compound  symmetry  case  theory  remark  specific surface energy [J m⁻²]  expt.
Cs2AgNbS4(012) surface  Fddd, no. 70  -  r2SCAN  -  0.18  -
ScB3O6(011) surface  Ibam, no. 72  -  r2SCAN  -  0.69  -
CeNiGe(0001) surface  P63/mmc, no. 194  -  r2SCAN  -  1.38  -
Cu3Mo2O9  P-1  (121) surface  r2SCAN  -  0.44  -
β-Ga2Se3(100) surface  Cc, no. 9  -  r2SCAN  may be polar  0.47  -
SrLaGa3O7  Cmm2  (111) surface  r2SCAN  -  1.18  -
BiCu3Se4(112) surface  I-42m, no. 121  -  r2SCAN  -  0.32  -
Sc3BO6(021) surface  Cmc21, no. 36  -  r2SCAN  -  1.07  -
YMgCo2Ni2  Imm2  (101) surface  r2SCAN  -  1.78  -
Pd(211) surface  -  -  r2SCAN+rVV10  -  2.12  Pd (fcc, Fm-3m): mean surface energy 2.1 J/m²
CaPb2O3(001) surface  Pnma, no. 62  -  r2SCAN  -  0.32  -
ZnTiN2(10-17) surface  R-3m, no. 166  -  r2SCAN  -  1.25  -